At the RPBE ΔSCF on r2SCAN+rVV10 geometries level, an S atom (bonded to 4 F, and to Ir of the surface) of intact adsorbed SF4 on Ir(111) with a quarter monolayer of O adsorbed at fcc hollows in a (2×2) pattern (θ = 0.98 nm⁻²) (remark: not checked against measurements; at best metastable, as a reacted form is lower) shows a XPS chemical shift of S 2p3/2 vs. S bonded to 4 F in SF4(g) (adsorbate-free surface work function added) of -3.39 eV.
At the HSE06 ΔSCF on r2SCAN+rVV10 geometries level, an S atom (bonded to H and C, and to Ga of the surface) of intact adsorbed EtSH on bare GaN(10-10) (coverage 1.01 per nm²) (remark: not checked against measurements; at best metastable, as a reacted form is lower) shows a shift in sulfur 2p3/2 binding energy from that of sulfur bonded to hydrogen and carbon in ethanethiol vapour of 0.27 eV.
According to PBEsol ΔSCF on r2SCAN+rVV10 geometries, an S atom (bonded to H and C, and to Al of the surface) of intact adsorbed EtSH on bare amorphous Al2O3 (coverage 0.90 per nm²) (remark: not checked against measurements; one small patch, and a learned potential made the glass; at best metastable, as a reacted form is lower) has a shift in sulfur 2p3/2 binding energy from that of sulfur bonded to hydrogen and carbon in ethanethiol vapour of 1.08 eV.
At the r2SCAN ΔSCF on r2SCAN+rVV10 geometries level, an S atom (in SH; bonded to H, and to Si of the surface) of reacted H2S (split into SH (on Si) and H (on C)) on bare 4H-SiC(11-20) (coverage 0.93 per nm²) (remark: not checked against measurements; other products may be lower) shows a S 2p3/2 chemical shift referenced to the sulfur atom bonded to 2 H in the free H2S molecule of -3.08 eV, an initial-state S 2p3/2 chemical shift referenced to S bonded to 2 H atoms in the free H2S molecule of -0.40 eV and a final-state relaxation contribution to the S 2p3/2 chemical shift from sulfur bonded to 2 hydrogen atoms in the free H2S molecule of -2.68 eV.
According to HSE06 ΔSCF on r2SCAN+rVV10 geometries, an S atom (in SH; bonded to H, and to Ge of the surface) of the adsorbed product of the step H2S → SH* + H* (H2S dissociates at a bond to H) on bare Ge(100), with buckled dimers (p(2×2)) (coverage 0.78 per nm²) (remark: not checked against measurements; the product may have lower forms) has a S 2p3/2 chemical shift referenced to the sulfur atom bonded to 2 H in the free H2S molecule of -3.48 eV.